low-density a-InGaZnO₄ model with ρ = 5.53 g·cm⁻³, In atom (bonded to 5 O; 3.67 Å from the defect) at an O vacancy (charge 0; the missing O was bonded to 2 In and 1 Ga; nearest metals Ga at 1.2 Å, In at 1.8 Å, In at 2.6 Å, Ga at 3.3 Å and Zn at 3.6 Å) by r2SCAN (remark: such values missed their lab check, which had only other elements; a learned potential made the glass) → ¹¹⁵In NQCC (C_Q) -269 MHz, quadrupolar asymmetry 0.63
gas-phase protolysis MoOCl4 + (CH3)2NNH2 → MoO(CH3N(CH3)NH)Cl3 + HCl by PBE0-D3(BJ)//ωB97X-D3(BJ) (remark: the same calculation in ωB97M-V missed its lab check on transition metals' reaction enthalpies) → ΔrH(298 K) -64.9 kJ/mol
Cl adlayer on the mixed Al/Ni-terminated NiAl(110) surface, supercell area of 0.94 nm² by RPBE//rev-vdW-DF2 (remark: not checked against measurements; lies above a mixture of thinner and denser layers in rev-vdW-DF2) → E_form per adsorbate (mean, 3.2 nm⁻², Cl₂(g) reference) -1.51 eV, E_form per adsorbate (mean, 4.3 nm⁻², Cl₂(g) reference) -1.52 eV, E_form per adsorbate (mean, 5.3 nm⁻², Cl₂(g) reference) -1.56 eV, E_form per adsorbate (mean, 7.5 nm⁻², Cl₂(g) reference) -1.55 eV
wurtzite AlN [P63mc], Mn on Al's site by r2SCAN → d_min(Mn–N), q = +2 1.81 angstrom, displacement of Mn from the lattice site in charge state +2 0.01 angstrom, d_min(Mn–N), q = +1 1.88 angstrom, displacement of Mn from the lattice site in charge state +1 0.05 angstrom, d_min(Mn–N), q = 0 1.92 angstrom, displacement of Mn from the lattice site in charge state 0 0.01 angstrom
TiN(111), with a full layer of O in the places of the next N, after adsorbing 12.9 F per nm², removal of one surface atom as TiF2(g), 0.93 nm² supercell by rev-vdW-DF2//r2SCAN+rVV10 (remark: not checked against measurements; a rebuilt layer, which a real surface needn't reach; an upper bound) → lowest removal energy found among the sites, with any ligands supplied by the surface 5.84 eV
cubic tungsten [Im3̄m, cubic], tensile axis [111], superimposed isotropic tension held at 2 GPa, remaining stresses relaxed, with the hydrostatically expanded crystal as the stress and strain reference by r2SCAN → tensile Cauchy stress σ at a strain of 15% 32.8 GPa, tensile Cauchy stress σ at a strain of 17.5% 36.0 GPa, tensile Cauchy stress σ at a strain of 20% 38.6 GPa, tensile Cauchy stress σ at a strain of 22.5% 40.7 GPa, tensile Cauchy stress σ at a strain of 25% 41.7 GPa, tensile Cauchy stress σ at a strain of 27.5% 41.1 GPa
the gas-phase dissociative electron attachment e⁻ + ZrF4(OMe2) → ZrF4⁻ + Me2O by r2SCAN-D4//ωB97X-D3(BJ) (remark: not checked against measurements) → thermochemical threshold Eth(0 K) 0.26 eV
amorphous SiO₂ surface with an OH density of 4.1 nm⁻², reaction O-H* + MoOCl4 → O-MoOCl3* + HCl at a full inhibitor layer of ethanol (bound by EtOH + OH* → C2H5O* + H2O; 3.4 per nm²), surface cell area 1.45 nm² by r2SCAN+rVV10 (remark: one patch of a glass that a learned potential made; the slab has a lower form) → partial charge of the reacting O atom at the transition state from Bader analysis -1.38 e, partial charge of the reacting H atom at the transition state from Bader analysis 0.52 e, partial charge of the reacting Mo atom at the transition state from Bader analysis 2.48 e, partial charge of the reacting Cl atom at the transition state from Bader analysis -0.53 e
tetragonal hafnium orthosilicate [I4₁/amd, tetragonal], F substituting for O by DD-RSH-CAM (remark: this method missed its lab check) → trap level Et − Ev (-/+) 6.69 eV, trap depth Ec − Et (-/+) 2.17 eV
near-interfacial V_O defect containing 2 added H atoms, a-Al₂O₃ on a-In₃GaZn₂O₈, a-In₃GaZn₂O₈ side of interface 2, d = 6.7 Å by HSE06 (remark: one site in one model; the passivant doesn't stay bonded at the defect) → total spin magnetization in charge state +2 0.00 μ_B
w-Al₀.₇₅Sc₀.₂₅N:In with In at 16.7% of cation sites, relaxed lattice parameters and positions (zero stress), one Al₂₈Sc₁₂In₈N₄₈ SQS, no configurational averaging by r2SCAN (remark: the same calculation in r2SCAN+rVV10 missed its lab check) → electromechanical coupling factor kt² 11.6 %
H/ε-TaN(101̄1) (atomic adlayer, N-terminated substrate), supercell area of 1.12 nm² by RPBE//rev-vdW-DF2 (remark: not checked against measurements; lies above a mixture of thinner and denser layers in rev-vdW-DF2) → E_form per adsorbate (mean, 10.7 nm⁻², H₂(g) reference) -0.53 eV
gaseous Ga(NMe3), name: (trimethylamine)gallium by r2SCAN-D4//ωB97X-D3(BJ) (remark: not checked against measurements) → ionisation energy (vertical) 4.92 eV, ionization energy (adiabatic) 4.85 eV
Mo(110) with Mn in a quarter of its top layer by PBEsol (remark: the added element's arrangement is assumed) → εd − EF of surface-layer Mn -0.44 eV, εd − EF of surface-layer Mo -0.19 eV
zinc(II) oxide, P substituting for O, defect charge of -1 by r2SCAN (remark: such values missed their lab check, which had only other elements) → Zn 2p core-electron binding energy shift ΔCEBE referenced to defect-free bulk (initial-state model, mean of 4 atoms at a distance of 2.2 Å from the defect centre) -0.04 eV, initial-state chemical shift of the zinc 2p binding energy for one atom 3.1 Å from the centre of the defect, referenced to the perfect lattice -0.35 eV
the aqueous oxidation of the Si-Sn bond of SiH3-SnH3 (a cluster model of SiGeSn) by H2O2, 3 further explicit waters, etchant at 1 mol/L, an alternative to the lowest path found, multistep oxidation by r2SCAN-D4/SMD//B3LYP-D4 (remark: this method missed its lab check) → Δ‡G at 25 °C (greatest increase from the reactants or any preceding local minimum) 91.8 kJ/mol
the gas-phase reaction PEt3 → PHEt2 + C2H4 by ωB97M(2)//PBE0-D3(BJ) (remark: not checked against measurements) → one-step activation enthalpy at 298 K 310.1 kJ/mol
CH₃NC(CH₃)NC* → CH₃CNCH₃* + CN* on Al/Rh-terminated RhAl(110) by optB88-vdW//rev-vdW-DF2 (remark: not checked against measurements) → reaction energy with each species adsorbed separately -0.05 eV
zb-GaN:Ca,Ta with Ca on 33.3% and Ta on 16.7% of cation sites, relaxed lattice parameters and positions (zero stress), one Ga₂₄Ca₁₆Ta₈N₄₈ SQS, no configurational averaging by LDA (remark: not checked against measurements) → a-axis lattice parameter 4.745 angstrom
isolated neutral F–Hf atom pair, pair energy minus the sum of the isolated-atom energies, lowest state found by scalar-relativistic LDA (remark: not checked against measurements; lacks spin-orbit coupling, which matters here) → interaction energy at a separation of 0.8 Å 156.8 eV, interaction energy at a separation of 0.9 Å 90.11 eV, interaction energy at a separation of 1 Å 51.86 eV, interaction energy at a separation of 1.1 Å 28.35 eV, interaction energy at a separation of 1.2 Å 13.59 eV, interaction energy at a separation of 1.3 Å 4.247 eV
Sc at the Σ = 9 (221)[11̄0] symmetric tilt grain boundary in fcc Cu, substituted for Cu, areal solute concentration 2.61 atoms/nm² by r2SCAN + Landauer transport (remark: this method missed its lab check on pure metals' clean boundaries; the solute changed the boundary's structure; may not be converged) → segregation-induced change in GB specific resistance 0.119 fΩ m², ASR (area-specific resistance) 0.369 fΩ m², average reflection probability R 29.6 %, ballistic Landauer conductance per unit area 0.8021 ×10¹⁵ S/m²
bixbyite In2O3 [Ia-3], interstitial N, charge +1, spin 1, about C1 symmetry, nucleus: O with 1 N at 1.25 Å and 2 In at 2.19 to 2.36 Å, part of the defect, 1.25 Å from the atom with the most spin by PBEsol on HSE06 geometries → ¹⁷O isotropic hyperfine coupling constant -11.5 MHz, anisotropic ¹⁷O hyperfine coupling constant b (A∥ = a + 2b) 26.8 MHz, electric quadrupole interaction constant eQV_zz/h of O-17 -6.76 MHz, spin density integrated over the atom's Voronoi cell 0.601 electrons
pristine RuAl (110) facet, surface Ru atom (bonded to 6 Al and 4 Ru, and to O and C of the adsorbate; 0.1 Å above the adsorbate-free surface's top heavy atom; one of 2 alike) beside reacted Cr(CO)6 (split into C5CrO5 (on Al and Ru) and CO (on Al and Ru)), coverage 1.00 × 10¹⁴ cm⁻² by r2SCAN on r2SCAN+rVV10 geometries (remark: other products may be lower) → Ru Bader charge (ground state) -1.43 e, Bader charge of Ru with the core hole (hole charge included) -1.32 e
one Ru atom on free-standing pristine monolayer GaSe, where it lands, in a periodic sheet of 64 atoms by r2SCAN+rVV10 → ε_HOMO relative to E_vac on the atom's side -4.36 eV, absolute LUMO level on the vacuum scale, atom side -3.58 eV
amorphous InGaZnO_x (In/Ga/Zn molar ratio 3/1/2), Zn atom (bonded to 4 O at 1.91 to 2.02 Å), pristine, quenched model 5 by HSE06 on r2SCAN geometries (remark: such values missed their lab check; a learned potential made the glass) → nuclear quadrupole coupling constant C_Q of ⁶⁷Zn 29.4 MHz
monoclinic CaPdSi [P2₁/c, monoclinic], relaxed using the r2SCAN functional, b the shortest axis and c the longest by r2SCAN + Boltzmann transport with a constant mean free path (remark: this method missed its lab check; the bands' parts of the mean Hall coefficient nearly cancel, so unequal scattering could change even its sign) → nH(295 K) from the magnitude of the mean Hall coefficient 14.4 ×10²² cm⁻³, Hall mobility per nanometre of carrier mean free path (T = 295 K) 0.165 cm2/V·s
reaction Ti(N(CH3)2)Cl* → TiCl* + N(CH3)2* on Si-terminated C54-TiSi2(111) by RPBE//rev-vdW-DF2 (remark: this method puts whole depositions too far uphill) → reaction energy with each species adsorbed separately 0.05 eV
zinc-blende GeSi [F-43m], interstitial O, ordered model, neutral, 1e20 defects/cm³, 300 K, relaxation-time approximation by PBEsol (partly with r2SCAN force constants) + T-matrix and Boltzmann transport (remark: the same calculation in r2SCAN missed its lab check; from a small supercell, whose images affect the defect strongly; the real, disordered material conducts heat much less well; rough, as an atom is too loosely held to be harmonic) → phonon frequency at 50% cumulative lattice thermal conductivity 1.6 THz, phonon MFP Λ at κ_cum/κL = 50% 940 nm
gaseous Ni(OMe)2⁺, quartet, cation of: dimethoxonickel by ωB97X-D3(BJ) (remark: a ground state's spin is unsure) → Hirshfeld partial charge on nickel 0.66 e, Hirshfeld charge of the least positive methoxo (OCH₃) ligand 0.12 e, max. Hirshfeld charge per OMe ligand 0.22 e, integrated spin density on the Ni atom (Hirshfeld partitioning) 1.61, lowest single-ligand methoxide spin population (Hirshfeld analysis) 0.62, maximum Hirshfeld spin population on a single methoxide ligand 0.77
NiAs-type IrSb, at the r2SCAN equilibrium geometry by r2SCAN + Boltzmann transport with a constant mean free path (remark: this method missed its lab check; the lattice has imaginary phonons at 295 K in one or more functionals; a component's sign depends on the scattering that is assumed; the bands' parts of the mean Hall coefficient nearly cancel, so unequal scattering could change even its sign) → initial slope dρ_H/dB of the ordinary Hall resistivity for B ∥ a at 295 K (negative if electron-like) -0.366 ×10⁻¹⁰ m³/C, low-field ordinary RH (295 K, H ∥ c) 0.996 ×10⁻¹⁰ m³/C, direction-averaged ordinary low-field Hall coefficient RH at 295 K (negative for electrons) 0.088 ×10⁻¹⁰ m³/C
Fe lattice-matched in-plane to an Cu(110) substrate by r2SCAN+rVV10 → film strain from lattice misfit, fcc (110) at the same volume per atom as the unstrained state (positive for tension) -1.0 %
P21/m AuAl(010) with one adsorbed C atom per cell, 160 Å² surface cell, cell with β = 92° by r2SCAN (remark: not checked against measurements; includes a change of the whole surface's reconstruction; a wider cell would probably scatter more) → share of surface-reflected electrons that conserve k∥ 0.64, share of reflected electrons that change band 0.35